First-principles data

We ran PBE0-D3(BJ)/SMD//B3LYP-D4 on the aqueous cleavage of the Si-Si bond of Si(SiH3)(OH)2-SiH3 (a cluster model of silicon) by OH⁻ (3 further explicit waters, etchant at 1 mol/L, associative path) (remark: this method missed its lab check; the change with temperature is unreliable) and found that its log10 of the Eyring rate per bond in s⁻¹ (80 °C, 1 mol/L of etchant) is 4.8.

When Si–N bond cleavage by HF at Si(NH2)2-NH in the Si(NH2)2NH(SiH2NH) ring (silicon nitride cluster model) in aqueous solution (3 further explicit waters, etchant at 1 mol/L, associative path) is calculated with ωB97M-V/C-PCM//B3LYP-D4 (remark: this method missed its lab check; the change with temperature is unreliable; probably overstates the barrier, as another protonated group would leave first; ωB97M-V's Si-N barriers are far below those from measured etch rates), the log10 of the Eyring rate per bond in s⁻¹ (80 °C, 1 mol/L of etchant) is 8.4.

When the wet-etch step in which aqueous OH⁻ breaks the Ga-As bond of the GaAs cluster model Ga(OH)2(H2O)-AsH2 (6 further explicit waters, etchant at 1 mol/L, hydrolysis) is calculated with PBE0-D3(BJ)/SMD//B3LYP-D4 (remark: this method missed its lab check; the change with temperature is unreliable; rough, as its top isn't a saddle; the metal has fewer neighbors than in many solids, so may react far more easily than its film; the metal may hold too few waters; ωB97M-V's barriers on metals are below measured ones), the log10 of the Eyring rate per bond in s⁻¹ (80 °C, 1 mol/L of etchant) is 2.0.

When the aqueous-phase reaction of HF2⁻ with Si(OH)3-SiH2OH (Si cluster model) that breaks the Si-Si bond (3 further explicit waters, etchant at 1 mol/L, associative path) is calculated with PBE0-D3(BJ)/SMD//B3LYP-D4 (remark: this method missed its lab check; the change with temperature is unreliable), the log10 of the Eyring rate per bond in s⁻¹ (80 °C, 1 mol/L of etchant) is 1.4.

We ran ωB97M-V/C-PCM//B3LYP-D4 on the aqueous cleavage of the Ge-Ge bond of GeH(SiH3)2-GeH3 (a cluster model of SiGe) by HF (3 further explicit waters, etchant at 1 mol/L, direct path with no adduct) (remark: this method missed its lab check; the change with temperature is unreliable; ωB97M-V's barriers for Ge and SiGe are far above those from measured etch rates) and found that its log10 of the Eyring rate per bond in s⁻¹ (80 °C, 1 mol/L of etchant) is -14.9.

We ran LC-ωPBE-D3(BJ)/SMD//B3LYP-D4 on the aqueous cleavage of the Si-O bond of Si(OH)2-O in the ring Si(OH)2O(Si(OH)2O)3 (a cluster model of SiO2) by HF with H3O⁺ (3 further explicit waters, etchant at 1 mol/L, its parts already together, associative path) (remark: this method missed its lab check; the change with temperature is unreliable) and found that its log10 of the Eyring rate per bond in s⁻¹ (80 °C, 1 mol/L of preassociated etchant) is 3.9.

When the aqueous cleavage of the Si-N bond of Si(NH2)3-NHSi(OH)3 (a cluster model of silicon nitride) by water (helped by H3PO4) (3 further explicit waters, etchant at 1 mol/L, associative path) is calculated with ωB97M-V/C-PCM//B3LYP-D4 (remark: this method missed its lab check; the change with temperature is unreliable; probably overstates the barrier, as another protonated group would leave first; another path, with a much lower barrier, may be taken instead; ωB97M-V's Si-N barriers are far below those from measured etch rates), the log10 of the Eyring rate per bond in s⁻¹ (80 °C, 1 mol/L of etchant) is 0.5 and the log10 of the Eyring rate per bond in s⁻¹ (160 °C, 1 mol/L of etchant) is 2.7.

When Si–O scission by 2 HF(aq) in the Si(OSiH3)(OH)2-OSiH3 cluster representing SiO2 (3 further explicit waters, etchant at 1 mol/L, its parts already together, associative path) is calculated with PBE0-D3(BJ)/SMD//B3LYP-D4 (remark: this method missed its lab check; the change with temperature is unreliable), the log10 of the Eyring rate per bond in s⁻¹ (80 °C, 1 mol/L of preassociated etchant) is 1.4.